Simulation summary

r2SCAN meta-GGA gives SnAuPdRh (space group F-43m) an unscreened plasma energy of the conduction electrons of 6.12 eV, a −ε1/ε2 at 633 nm of 0.32, a solar absorptance of an opaque sample of 40 %, a daylight transmittance of a 10 nm film of 35 % and a mean imaginary part of the interband dielectric function from 800 to 2500 nm of 17.
r2SCAN meta-GGA gives ErRuGa3 (space group Pm-3m) an unscreened plasma energy of the conduction electrons of 3.65 eV, a lowest plasmon excitation energy of 16.95 eV, a solar absorptance of an opaque sample of 46 %, a daylight transmittance of a 10 nm film of 20 % and a mean imaginary part of the interband dielectric function from 800 to 2500 nm of 22.
r2SCAN meta-GGA predicts that ZnIrCaGe (space group R3m) has an unscreened plasma energy of the conduction electrons of 4.79 eV, a lowest principal unscreened plasma frequency of 1.59 eV, a lowest plasmon excitation energy of 14.93 eV, a −ε1/ε2 at 633 nm of 0.62, a solar absorptance of an opaque sample of 41 % and a daylight transmittance of a 10 nm film of 40 %.
r2SCAN meta-GGA predicts that AlZnHf2 (space group Amm2) has an unscreened plasma energy of the conduction electrons of 4.74 eV, a lowest principal unscreened plasma frequency of 3.69 eV, a lowest plasmon excitation energy of 16.52 eV, a solar absorptance of an opaque sample of 46 %, a daylight transmittance of a 10 nm film of 35 % and a width of the hyperbolic region of 0.00 eV.
r2SCAN meta-GGA predicts that Pt4Mg7Y3 (space group C2/m) has an unscreened plasma energy of the conduction electrons of 3.82 eV, a lowest principal unscreened plasma frequency of 3.05 eV, a lowest plasmon excitation energy of 12.36 eV, a −ε1/ε2 at 633 nm of 0.72, a solar absorptance of an opaque sample of 33 % and a daylight transmittance of a 10 nm film of 34 %.
r2SCAN meta-GGA predicts that HoPtGa (space group Pnma) has an unscreened plasma energy of the conduction electrons of 4.27 eV, a lowest principal unscreened plasma frequency of 3.47 eV, a lowest plasmon excitation energy of 14.62 eV, a −ε1/ε2 at 633 nm of 0.16, a solar absorptance of an opaque sample of 41 % and a daylight transmittance of a 10 nm film of 36 %.
r2SCAN meta-GGA gives In4La3Ge (space group I4/mcm) an unscreened plasma energy of the conduction electrons of 2.27 eV, a lowest plasmon excitation energy of 12.18 eV, a solar absorptance of an opaque sample of 43 %, a daylight transmittance of a 10 nm film of 27 %, a width of the hyperbolic region of 0.00 eV and a mean imaginary part of the interband dielectric function from 800 to 2500 nm of 41.
r2SCAN+rVV10 gives Ba3Pd2P3 (space group Cmcm) an unscreened plasma energy of the conduction electrons of 2.02 eV, a lowest principal unscreened plasma frequency of 0.50 eV, a lowest plasmon excitation energy of 11.76 eV, a solar absorptance of an opaque sample of 64 %, a daylight transmittance of a 10 nm film of 47 % and a width of the hyperbolic region of 0.52 eV.